DFT results

r2SCAN+rVV10 run on GdHg7PS7Se8Zn8 (11-3) (#8) finished: surface energy σ = 0.50 J/m2
r2SCAN+rVV10 run on In4Mg4SiTe12 (#143) finished: ρ = 5.02 g/cm3, decomposition energy ΔE_d (compound minus competing phases) = 42 meV atom⁻¹, cohesion energy = 3.09 eV atom⁻¹
HSE06 run on Au3Cu4O12Pb (#204) finished: volume per atom = 10.4 Å^3/atom
r2SCAN run on Ba2O7Ta2 (#71) finished: net magnetization = 0.00 μB per atom
r2SCAN+rVV10 run on KNb2RbTe4 (#164) finished: G-modulus = 31 GPa, modulus of elasticity = 78 GPa
the study of a defect (r2SCAN, against HSE06's band edges) run on Al5BiLa12Mg3Se27 (#143), missing Se atom finished: E_f(defect) at E_F = (E_V + E_C)/2 for the most favorable chemical potentials = 1.82 eV
r2SCAN run on B4C17Ti14W4 (01-15) (#166) finished: work function φ = 4.36 eV
r2SCAN+rVV10 run on Ac3Te2Se2 (I213) finished: incompressibility = 60 GPa
r2SCAN run on O4Y3 (#166) finished: G-modulus = 63 GPa, modulus of elasticity = 165 GPa
r2SCAN run on F4Li2Zn (21-31) (#148) finished: surface energy σ = 0.44 J/m2
r2SCAN+rVV10 run on N2Pb2Sc3 (#166) finished: site magnetic moment (max.) = 0.07 Bohr magnetons, magnetization = 0.06 T, absolute value of the spin polarization at E_F = 13 %
r2SCAN+rVV10 run on AsRbS6 (#11) finished: formation enthalpy = -0.36 eV atom⁻¹
r2SCAN run on LiO4Re (#63) finished: ρ = 5.35 g/cm3, decomposition energy ΔE_d (compound minus competing phases) = 11 meV atom⁻¹, cohesion energy = 5.40 eV atom⁻¹; vs expt.: LiO4Re (phase not stated): density 4.61 g/cm³
r2SCANh run on As2Cd6Cu12S12Si5Te11 (#1) finished: theoretical electronic band gap = 0.53 eV
r2SCAN+U run on Cs8Mo3NbO16 (#2) finished: formation enthalpy = -2.24 eV atom⁻¹
r2SCAN+rVV10 run on AlAs6Ga3In2 (#31) finished: incompressibility = 69 GPa